Simulation summary

## Zn₂Cd₆SSe₇ (P3m1, #156)
LDA results
electron effective mass: 0.06 m0